Compound; Case; Method; Remark; Result
amorphous HfO₂ with 6.7 OH/nm²; "reaction [CH3S]* + HfCl4 → Cl* + [CH3S]HfCl3 at a full inhibitor layer of methanethiol (bound by MeSH + OH* → CH3S* + H2O; 3.3 per nm²), less one molecule per cell,, 1.19 nm² of surface per supercell"; HSE06-D3(BJ)//r²SCAN+rVV10; "not checked against measurements; from a constrained structure, not a true saddle; one patch of a glass that a learned potential made; the true top may be higher"; apparent barrier (transition state vs. separated reactants) -1.13 eV
clean W(110); "reaction [C4H9S]* + Si(OH)(OtBu)3 → OH* + [C4H9S]Si(OtBu)3 (Si(OH)(OtBu)3 = tris(tert-butoxy)(hydroxy)silane) at a full inhibitor layer of butanethiol (bound by BuSH → C4H9S* + ½ H2; 6.1 per nm²), 1.48 nm² of surface per supercell"; optB88-vdW//r²SCAN+rVV10; "not checked against measurements; a surface atom is drawn up, over an unknown barrier; an inhibitor lifts off the surface, over an unknown barrier; from a constrained structure, not a true saddle"; "apparent barrier (transition state vs. separated reactants) 10.98 eV; activation barrier from the adsorbed state 11.85 eV"